Computed values

[RPBE on r²SCAN geometries] trigonal W₂C (space group P3̄1m, trigonal), vanadium diffusion via vacancies, on W's site, paired with a vacancy of W (remark: the same calculation in r2SCAN missed its lab check): Q at fixed vacancy concentration = 2.57 eV
[r²SCAN] cubic NiSi₂ (space group Fm3̄m, cubic), palladium diffusion via vacancies, on Si's site, paired with a vacancy of Si (remark: this method missed its lab check; a lower, disordered structure isn't counted; may not be converged with the cell's size): Q at fixed vacancy concentration = 2.03 eV
[PBEsol on r²SCAN geometries] hexagonal MoC (space group P6̄m2, hexagonal), gold diffusion via vacancies, on C's site, paired with a vacancy of C (remark: the same calculation in r2SCAN missed its lab check; an upper bound): Q at fixed vacancy concentration = 2.18 eV
[optB86b-vdW on r²SCAN geometries] hexagonal TaB₂ (space group P6/mmm, hexagonal), vanadium diffusion via vacancies, on Ta's site, paired with a vacancy of Ta (remark: the same calculation in r2SCAN missed its lab check): Q at fixed vacancy concentration = 5.56 eV
[optB86b-vdW on r²SCAN geometries] cubic HfC (space group Fm3̄m, cubic), scandium diffusion via vacancies, on Hf's site, paired with a vacancy of Hf (remark: the same calculation in r2SCAN missed its lab check; a lower path may be missing): Q at fixed vacancy concentration = 4.96 eV
[r²SCAN] cubic ScAl (space group Pm3̄m, cubic), potassium diffusion via vacancies, on Al's site, paired with a vacancy of Al (remark: this method missed its lab check; the whole cell distorts, so it may depend on the cell's size): Q at fixed vacancy concentration = 2.31 eV
[optB86b-vdW on r²SCAN geometries] tetragonal Ru₂Al₃ (space group I4/mmm, tetragonal), germanium diffusion via vacancies, on Al's site, paired with a vacancy of Al (remark: the same calculation in r2SCAN missed its lab check; an upper bound): Q at fixed vacancy concentration = 0.74 eV
[PBEsol on r²SCAN geometries] orthorhombic TiSi (space group Pnma, orthorhombic), rhodium diffusion via vacancies, on Si's site, paired with a vacancy of Si, axes b < c < a (remark: the same calculation in r2SCAN missed its lab check; an upper bound): Q at fixed vacancy concentration = 1.82 eV